Simulation summary

| Formula | Method | Remark | log10 k_fwd (s⁻¹) at 200 °C | log10 k_fwd (s⁻¹) at 300 °C | log10 k_fwd (s⁻¹) at 400 °C | lg(k_rev/s⁻¹) at 300 °C, site-normalised, unit coverages |
|---|---|---|---|---|---|---|
| carbon-depositing step CH2C(C)C(C)CHCHC* → CH2C(C)CCHCHC* + C* on the (0001) face of ruthenium | harmonic transition-state theory on r2SCAN+rVV10//rev-vdW-DF2 | the same calculation in rev-vdW-DF2 missed its lab check on barriers | -0.7 | 1.7 | 3.4 | 2.6 |
| dissociation step *Al(CH3)3Cl → *Al(CH3)2Cl + *CH3 on the (111) facet of Mo | harmonic transition-state theory on RPBE//rev-vdW-DF2 | - | 12.5 | 12.6 | 12.6 | 0.9 |